DFT results

According to r²SCAN, Mg substituting for Zn in BaLaZn2Si2 (space group P-3m1) (1 in 8) has an electronic density of states near the Fermi level (within about 0.4 eV) of 0.483 states/eV per atom.
At the r2SCAN+SOC level, monoclinic Ca5Ag (space group C2/m) shows an electronic density of states near the Fermi level (within about 0.4 eV) of 1.002 states/eV per atom.
At the optB88-vdW level, VMoNbS6 (space group Cm) (remark: doubtful: it includes the strain energy of another functional's geometry) shows a heat of formation of -1.1 eV per atom.
According to MACE-MPA-0 (machine-learned potential), the B_O defect in tetragonal La2Y2Ge2O (space group I4/mmm) (substituted fraction x = 1/5) has a substitution energy of 6.6 eV.